Q: What does GGA-PBE give for RuIr₂VO₈ [Cmm2] (on the lattice of RuIr2NbO8)?
A: The net magnetization is 0.06 μ_B/atom.

Q: What does GGA-PBE give for HfTiVCo₉ [R3m]?
A: The net magnetization is 0.62 μ_B/atom.

Q: What does LDA give for MgFeGa₄O₈ [F4̄3m] (at 9 GPa)?
A: The net magnetization is 0.29 μ_B/atom.

Task: estimate the GGA-PBE result for YMoSe₃ [P3m1] (+1.2% biaxial strain in the (0001) plane).
Answer: net magnetization 0.29 μ_B/atom